Calculated properties

formula  case  theory  remark  result
wet-etch step in which aqueous HF2⁻ breaks the Si-Ge bond of the SiGe cluster model SiH2(GeH3)-GeH3  without additional explicit water molecules, etchant 1 mol L⁻¹, associative route  ωB97M-V/SMD//B3LYP-D4  this method missed its lab check; with so few waters the barrier may be far off; ωB97M-V's barriers for Ge and SiGe are far above those from measured etch rates  Gibbs free energy barrier at 25 °C (largest rise from the reactants or any preceding minimum) 62.2 kJ mol⁻¹; per-bond log10 TST rate (rate in s⁻¹) for 1 M etchant at T = 25 °C 1.9; log10 k_Eyring (second order, per bond, k in L mol⁻¹ s⁻¹, dilute limit, 25 °C) 1.9
the aqueous oxidation of the Si-Si bond of SiF-Si at a corner of a ten-atom cage cut from silicon and capped with H, as on a (111) face (a cluster model of silicon) by H2O2 with HF  3 further explicit waters, etchant at 1 mol/L, its parts already together, multistep oxidation  LC-ωPBE-D3(BJ)/SMD//B3LYP-D4  this method missed its lab check  Gibbs free energy barrier at 25 °C (largest rise from the reactants or any preceding minimum) 101.5 kJ mol⁻¹; log10 of the pseudo-first-order Eyring rate constant per bond in s⁻¹ at 25 °C and 1 mol/L preassociated etchant -5.0
Si–N bond cleavage in Si(NHSiH3)(OH)2-NHSiH3 (a silicon nitride cluster model) by HF2⁻ with NH4⁺ in aqueous solution  3 extra explicit H2O, [preassociated etchant] = 1 M, associative alternative to the lowest-energy path found  PBE0-D3(BJ)/SMD//B3LYP-D4  this method missed its lab check; ωB97M-V's Si-N barriers are far below those from measured etch rates  Gibbs free energy barrier at 25 °C (largest rise from the reactants or any preceding minimum) 52.6 kJ mol⁻¹
Si–C bond cleavage by HF in the low-k organosilicate cluster model Si(OH)3-CH3 in aqueous solution  explicit solvation by 6 further H2O, 1 mol dm⁻³ etchant, by an associative mechanism  LC-ωPBE-D3(BJ)/SMD//B3LYP-D4  this method missed its lab check  Gibbs free energy barrier at 25 °C (largest rise from the reactants or any preceding minimum) 174.3 kJ mol⁻¹; per-bond log10 TST rate (rate in s⁻¹) for 1 M etchant at T = 25 °C -17.7
NH4⁺-assisted cleavage by F⁻ of the Si–Ge bond in a Si(GeH3)3-GeH3 cluster representing SiGe in water  3 additional explicit water molecules, 1 M preassociated etchant, associative pathway  ωB97M-V/SMD//B3LYP-D4  this method missed its lab check; ωB97M-V's barriers for Ge and SiGe are far above those from measured etch rates  Gibbs free energy barrier at 25 °C (largest rise from the reactants or any preceding minimum) 120.5 kJ mol⁻¹; log10 of the pseudo-first-order Eyring rate constant per bond in s⁻¹ at 25 °C and 1 mol/L preassociated etchant -8.3
the aqueous cleavage of the Nb-N bond of NbO(OH)2-NHNbO(OH)2 (a cluster model of the oxidised surface of a nitride of Nb) by HF with H3O⁺  3 further explicit waters, etchant at 1 mol/L, its parts already together, a path on which the metal first binds the new group  LC-ωPBE-D3(BJ)/SMD//B3LYP-D4  this method missed its lab check; the metal has fewer neighbors than in many solids, so may react far more easily than its film; the metal may hold too few waters; ωB97M-V's barriers on metals are below measured ones; forms with a further bridge, which can be much lower, were left out  Gibbs free energy barrier at 25 °C (largest rise from the reactants or any preceding minimum) 34.4 kJ mol⁻¹; log10 of the pseudo-first-order Eyring rate constant per bond in s⁻¹ at 25 °C and 1 mol/L preassociated etchant 6.8
Ge-Ge bond-breaking step in germanium etching by aqueous F⁻ (cluster model GeH2(GeH3)-GeH3)  6 additional explicit waters, etchant concentration 1 mol/L, direct mechanism with no adduct formation, alternative to the lowest-energy path located  ωB97M-V/SMD//B3LYP-D4  this method missed its lab check; rough, as a constrained structure stands in for a saddle; ωB97M-V's barriers for Ge and SiGe are far above those from measured etch rates  Gibbs free energy barrier at 25 °C (largest rise from the reactants or any preceding minimum) 149.4 kJ mol⁻¹
Si–O bond cleavage in Si(OSiH3)(OH)2-OH (SiO2 cluster model) by HO2⁻ in aqueous solution with the anion's O–O bond left intact  explicit solvation by 3 further H2O, 1 mol dm⁻³ etchant, by an associative mechanism  r2SCAN-D4/SMD//B3LYP-D4  this method missed its lab check  Gibbs free energy barrier at 25 °C (largest rise from the reactants or any preceding minimum) 67.1 kJ mol⁻¹; per-bond log10 TST rate (rate in s⁻¹) for 1 M etchant at T = 25 °C 1.0
Si-H cleavage by HF2⁻(aq) in Si(SiH3)3-H (cluster model for Si)  1 further explicit water, etchant at 1 mol/L, associative path  PBE0-D3(BJ)/SMD//B3LYP-D4  this method missed its lab check; rough, as its top isn't a saddle; with so few waters the barrier may be far off  Gibbs free energy barrier at 25 °C (largest rise from the reactants or any preceding minimum) 97.9 kJ mol⁻¹; per-bond log10 TST rate (rate in s⁻¹) for 1 M etchant at T = 25 °C -4.4
oxidation of the Si–Ge bond in the SiGe cluster model Si(GeH3)(OH)2-GeH3 by HO2⁻ in water  1 additional explicit water molecule(s), etchant 1 mol/L, stepwise oxidation  LC-ωPBE-D3(BJ)/SMD//B3LYP-D4  this method missed its lab check; with so few waters the barrier may be far off; ωB97M-V's barriers for Ge and SiGe are far above those from measured etch rates  Gibbs free energy barrier at 25 °C (largest rise from the reactants or any preceding minimum) 35.3 kJ mol⁻¹; per-bond log10 TST rate (rate in s⁻¹) for 1 M etchant at T = 25 °C 6.6
cleavage of the Si–N bond by HF in water for the SiF3-N(CH3)2 cluster model of SiCN  explicit solvation by 3 further H2O, 1 mol dm⁻³ etchant, by an associative mechanism  ωB97M-V/SMD//B3LYP-D4  this method missed its lab check; rough, as its top isn't a saddle; ωB97M-V's Si-N barriers are far below those from measured etch rates  Gibbs free energy barrier at 25 °C (largest rise from the reactants or any preceding minimum) 62.8 kJ mol⁻¹; per-bond log10 TST rate (rate in s⁻¹) for 1 M etchant at T = 25 °C 1.8
scission of the Si-N bond of SiF3-N(SiH3)2 (a Si3N4 model cluster) by OH⁻ in aqueous solution  explicit solvation by 2 further H2O, 1 mol dm⁻³ etchant, by an associative mechanism  DLPNO-CCSD(T)/CBS//B3LYP-D4 plus ωB97M-V/SMD solvation  this method missed its lab check; ωB97M-V's Si-N barriers are far below those from measured etch rates  Gibbs free energy barrier at 25 °C (largest rise from the reactants or any preceding minimum) 83.2 kJ mol⁻¹; per-bond log10 TST rate (rate in s⁻¹) for 1 M etchant at T = 25 °C -1.8
the aqueous cleavage of the Ta-O bond of TaO(OH)2-OTaO(OH)2 (a cluster model of Ta2O5) by H2PO4⁻  3 further explicit waters, etchant at 1 mol/L, a path on which the metal first binds the new group  ωB97M-V/SMD//B3LYP-D4  this method missed its lab check; the metal has fewer neighbors than in many solids, so may react far more easily than its film; the metal may hold too few waters; ωB97M-V's barriers on metals are below measured ones; forms with a further bridge, which can be much lower, were left out  Gibbs free energy barrier at 25 °C (largest rise from the reactants or any preceding minimum, including off-path minima) 60.1 kJ mol⁻¹; per-bond log10 TST rate (rate in s⁻¹) for 1 M etchant at T = 25 °C 2.3
aqueous cleavage of the B-O bond of BF2-OSi(OH)3 (a cluster model of borosilicate glass) by two HF  3 additional explicit water molecules, 1 M preassociated etchant, associative pathway  PBE0-D3(BJ)/SMD//B3LYP-D4  this method missed its lab check; rough, as its top isn't a saddle  Gibbs free energy barrier at 25 °C (largest rise from the reactants or any preceding minimum) 80.8 kJ mol⁻¹; log10 of the pseudo-first-order Eyring rate constant per bond in s⁻¹ at 25 °C and 1 mol/L preassociated etchant -1.4
cleavage of the Si–O bond of a SiF2-O unit in the ring cluster SiF2O(SiH2O)3 (modelling SiO2) by H3PO4 in aqueous solution  extra explicit waters: 3, etchant: 1 M, mechanism: associative, path: alternative to the lowest found  ωB97M-V/C-PCM//B3LYP-D4  this method missed its lab check  Gibbs free energy barrier at 25 °C (largest rise from the reactants or any preceding minimum) 62.3 kJ mol⁻¹
Hf-O bond breaking by F⁻(aq) in HfO2 modeled as a Hf(OH)3-OHf(OH)3 cluster  6 additional explicit water molecules, 1 M etchant, alternative to the lowest pathway found, incoming group binds to the metal first  r2SCAN-D4/SMD//B3LYP-D4  this method missed its lab check; the metal has fewer neighbors than in many solids, so may react far more easily than its film; the metal may hold too few waters; ωB97M-V's barriers on metals are below measured ones; forms with a further bridge, which can be much lower, were left out  Gibbs free energy barrier at 25 °C (largest rise from the reactants or any preceding minimum) 55.6 kJ mol⁻¹